Calculated properties

r²SCAN predicts that monoclinic Y$_6$CuSe$_3$S$_2$ (space group C2/m, #12) has an incompressibility of 77 GPa.